* body-centered cubic Rb: HSE06+D3 elastic constant C33 3.7 GPa, elastic constant C44 2.3 GPa, elastic constant C66 2.3 GPa [observed: C44 = 1.64 GPa (single crystal, 298 K)]
* C15 MgCu2: RPBE elastic constant C33 120 GPa, elastic constant C44 42.4 GPa, elastic constant C66 42.4 GPa [observed: C44 = 42.3 GPa]